Simulation summary

Within r²SCAN+rVV10, monoclinic Bi5 Ga2 Sr4 in P2/m, No. 10 is found to have an interband imaginary permittivity ε″ at 3 eV of 9.1 and an interband imaginary permittivity ε″ at 5 eV of 6.7.

monoclinic Hf2 N4 Nb1 Zr1 in P2/m, No. 10 was studied in DFT (r2SCAN), where its average volume per atom equals 11.5 A^3/atom.

Within DFT (r2SCAN), tetragonal Pd1 Rh1 Zr4 in P4/mcc, No. 124 is found to have an unscreened plasma energy of the conduction electrons of 2.71 eV, an unscreened plasma energy (minimum over polarisation directions) of 2.59 eV, an energy of the lowest plasmon mode of 13.27 eV, a −ε′/ε″ (633 nm) of 0.23, a solar absorptance α_s (opaque) of 36 % and a VLT (10 nm film) of 21 %.

tetragonal Ga2 Ni1 Ti2 in P4/mbm, No. 127 was studied in DFT (r2SCAN), where its average volume per atom equals 14.9 A^3/atom.

Within DFT (r2SCAN), Ti2V3Si4 in P21/c is found to have an average volume per atom of 13.7 A^3/atom.

Within r²SCAN+rVV10, orthorhombic Br4 Cs2 Zn1 in Pnma, No. 62 is found to have a minimum zinc–bromine bond distance d_min of 2.39 angstrom and a minimum cesium–bromine bond distance d_min of 3.56 angstrom.

Within DFT (r2SCAN), monoclinic La1 Rh1 Zn1 in C2/m, No. 12 is found to have a L* value of 76, a color coordinate a* of 2, a colour coordinate b* of -1 and a chroma (C*_ab) of 2.

triclinic Al2 Ni13 in P-1, No. 2 was studied in DFT (r2SCAN), where its magnetic moment at the Al site equals -0.04 μB.